DFT results

Calculations on tin diffusing by the vacancy mechanism in Zr in P63/mmc (substituting for Zr, as a complex with a vacant Zr site) with r2SCAN (remark: this method missed its lab check on differences between solutes) yield an activation energy of diffusion with equilibrium vacancies of 3.13 eV and an activation energy of diffusion at a fixed vacancy concentration of 0.84 eV. Calculations on beryllium diffusing by the vacancy mechanism in NiSi in Pnma (substitutional on the Si site, paired with a Si vacancy, b < a < c setting) with r2SCAN (remark: not checked against measurements) yield a solute-vacancy binding energy (positive if they attract) of -0.14 eV. Calculations on an O atom (bonded to 4 In; 2.86 Å from the defect) at interstitial H (charge -1; as H on metal; nearest metals In at 1.7 Å, In at 2.2 Å, In at 2.6 Å, In at 2.8 Å and In at 2.9 Å) in non-crystalline In2O3 with LAK on r2SCAN geometries (remark: such values missed their lab check; a learned potential made the glass; usually not the lowest form at this charge; the sign means little, as η is near 1) yield a quadrupole coupling C_Q of ¹⁷O of -1.10 MHz. Calculations on V_Ga–N_O in beta-Ga2O3 (mean bond lengths 1.84 Å to the 4 O neighbours of the Ga site and 1.87 Å to the 3 Ga neighbours of the O site, net magnetization 1 μB at charge -1 and 0 μB at charge -2, metastable configuration of charge -2) with HSE06 + one-dimensional multiphonon theory (remark: one charge is never the lowest (negative U); the host also self-traps holes; other routes probably dominate; such values missed their lab check badly, and real capture can be far faster) yield a direct multiphonon capture cross-section at 300 K (hole capture at charge -2) of 7.4e-24 cm², a direct multiphonon capture cross-section at 150 K (hole capture at charge -2) of 1e-24 cm², a direct multiphonon capture cross-section at 450 K (hole capture at charge -2) of 8.6e-23 cm², a direct multiphonon capture coefficient at 300 K (hole capture at charge -2) of 4.5e-17 cm³/s and an activation energy of the capture cross-section near 300 K (hole capture at charge -2) of 0.13 eV. Calculations on H_i–F_O in theta-Al2O3 in C2/m (charge -1, spin 1/2, on the O site with 3 Al at a mean 1.83 Å, about C1 symmetry, nucleus: F with 3 Al at 1.88 to 2.02 Å and 1 H at 2.05 Å, part of the defect, 1.93 Å from the atom with the most spin) with HSE06 (remark: this charge is never the stable one) yield a net spin on the atom (in its Voronoi cell) of 0.066 electrons, a net s spin on the atom (in its PAW sphere) of 0.008 electrons and a net p spin on the atom (in its PAW sphere) of 0.018 electrons. With PBEsol, we obtain for the band of the Hf-O stretch of OH bonded to Hf (mixed with the bend of OH bonded to Hf; the higher in wavenumber of 2 such; one mode per cell) at the reacting site before the step Hf-O-H* + ZrCl4 → Hf-O-ZrCl3* + HCl (earlier: HfCl4 binds at O-H and loses Cl as HCl, then H2O replaces the grafted group's Cl with OH, releasing HCl (three times)) on α-cristobalite SiO2(101) with 4.9 single silanols per nm² (1.6 nm² cell) a mean length of the stretching bonds of 1.993 Å. Calculations on the reaction F* + BF2* → BF3 (ligand's removal by a reducing agent's fragment; following BF3 → BF2* + F*; the grafted B is bonded to one Pt of the surface) on bare Pt(111) (1.07 nm² cell) with r2SCAN+rVV10 (remark: its electronic state is in doubt; the saddle may be that of another motion) yield a B-F distance at the transition state (a bond that the reaction forms) of 4.14 Å, a B-Pt distance at the transition state (a bond that the reaction breaks) of 2.00 Å, a F-Pt distance at the transition state (a bond that the reaction breaks) of 2.06 Å and a lower bound on the transition state's imaginary frequency of 72 cm-1. Calculations on a C atom (in C5H5; bonded to H and 2 C, and to Ge of the surface) of the adsorbed product of the step MgCp2 → Mg(C5H5)* + C5H5* on pristine p(2×2)-reconstructed Ge(100) with buckled dimers (adsorbate coverage of 0.78 per nm²) with r2SCAN ΔSCF on r2SCAN+rVV10 geometries (remark: not checked against measurements; the product may have lower forms) yield a core-level C 1s binding-energy shift (relative to C bonded to H, 2 C and Mg in gaseous MgCp2) of -0.58 eV, an initial-state part of the C 1s shift (relative to C bonded to H, 2 C and Mg in gaseous MgCp2) of 1.56 eV and a final-state (screening) part of the C 1s shift (relative to C bonded to H, 2 C and Mg in gaseous MgCp2) of -2.14 eV. With harmonic transition-state theory on rev-vdW-DF2, we obtain for the reaction Co(tmeda)Cl2* → Co(CH3N(CH2)CH2CH2N(CH3)CH3)Cl2* + H* on Si-terminated CoSi2(111) precovered with 6.1 I per nm² (1.49 nm² cell, tmeda: tetramethylethylenediamine) (remark: this method missed its lab check on clean surfaces' barriers; the layer rearranges into a higher form than its reference, and a lower one may exist; the search may have missed a lower arrangement of the layer; the barrier may be too low, as DFT didn't follow the whole path; may be too fast, as any rise to the separated fragments isn't counted) a log10 of the reaction probability per collision from the gas (300 °C, if the layer doesn't block it) of -10.2. With BEEF-vdW on rescaled rev-vdW-DF2 geometries, we obtain for a single Sb_Al defect in the first atomic layer of RuAl(110) (Al/Ru termination) (remark: the same calculation in rev-vdW-DF2 missed its lab check on pure metals) a substitution energy (Sb taken from gaseous SbH3 minus 3/2 H2, Al returned to solid Al) of -1.59 eV and a segregation energy (from the like site 4.2 Å deep, negative if this site is favored) of -1.35 eV. With rev-vdW-DF2, we obtain for an ordered monolayer of the carboxylic acid C7H5F9O2 (R-COOH → RCOO* + ½ H2, R = 1H,1H,2H,2H-perfluorohexyl) on bare Cu(100) (3.16 molecules per nm², 1 per cell) (remark: this kind of calculation missed its lab check) a monolayer thickness (from the uncoated surface's top atom to the molecules', not counting H) of 8.7 Å. Calculations on Pd_Ta in B-Ta2O5 with r2SCAN (remark: this charge state isn't settled) yield a Bader charge of the Pd atom (defect charge +3) of 1.65 e, a Bader charge of the Pd atom (defect charge +2) of 1.76 e, a Bader charge of the Pd atom (defect charge +1) of 1.70 e, a Bader charge of the Pd atom (defect charge 0) of 1.67 e, a Bader charge of the Pd atom (defect charge -1) of 1.65 e and a Bader charge of the Pd atom (defect charge -2) of 1.43 e.